First-principles data

Sr5InGe2 (space group Fmmm), Al_In, 1 in every 4 substituted / PET-OMAD-S (machine-learned potential) / ΔE_sub: 0.77 eV
CaCuO2 (space group P4/mmm), Rh_Cu, 1 in every 8 substituted / vdW-DF-C09 (remark: doubtful: it includes the strain energy of another functional's geometry) / ΔE_sub: 0.85 eV
BeZnSi2P4 (space group I-4), Bi_Zn, 1 in every 5 substituted / MACE-MPA-0 (machine-learned potential) / ΔE_sub: 2.17 eV
In6P5As (space group Pmm2), Al substituting for In (site 4 of 4), 1 in 12 / AM05 (remark: doubtful: it includes the strain energy of another functional's geometry) / ΔE_sub: -0.50 eV
Zn3Se2Te (space group Imm2), I substituting for Se, 1 in 10 / PET-OMAD-S (machine-learned potential) / ΔE_sub: 0.85 eV
CaH2PbO2Br2 (space group Cm), S_O (3-fold site), 1 in every 8 substituted / HSE06 (remark: doubtful: it relaxed to a cell whose proportions differ from the given one's by over 8%) / ΔE_sub: 2.83 eV
SnGaF5 (space group C2/c), Bi_Sn, 1 in every 4 substituted / mBEEF (remark: doubtful: it includes the strain energy of another functional's geometry) / ΔE_sub: 1.57 eV
CuHg2BSe4 (space group I-4), Al_B, 1 in every 5 substituted / LDA (remark: doubtful: it includes the strain energy of another functional's geometry) / ΔE_sub: -1.94 eV
Al6Ge5 (space group R-3c), Pd substituting for Al, 1 in 24 / r²SCAN+rVV10 (remark: doubtful: it includes the strain energy of another functional's geometry) / ΔE_sub: 0.42 eV
NbW4CN4 (space group P3m1), O_N (site 2 of 4), 1 in every 16 substituted / LDA (remark: doubtful: it includes the strain energy of another functional's geometry) / ΔE_sub: -0.21 eV
Cu2HgSnS4 (space group I-42m), V substituting for Sn, 1 in 4 / r²SCAN / ΔE_sub: -1.31 eV
Co2ZrSi2 (space group I4/mmm), As_Si, 1 in every 10 substituted / PBEsol / ΔE_sub: 0.57 eV
BaLaO (space group P4/nmm), C_O, 1 in every 8 substituted / r²SCAN / ΔE_sub: 5.80 eV
Y2CuAl3 (space group P3m1), Ni substituting for Cu, 1 in 4 / HSE06 (remark: doubtful: it includes the strain energy of another functional's geometry) / ΔE_sub: 0.01 eV
ordered Ga0.4Al0.6N (space group Imm2), Cd_Al (site 2 of 2), 1 in every 15 substituted / r²SCAN+rVV10 / ΔE_sub: 6.20 eV
triclinic CuWO4, Ru_Cu, 1 in every 4 substituted / HSE06 (remark: not the ground state; doubtful: the cell isn't fully relaxed) / ΔE_sub: 0.79 eV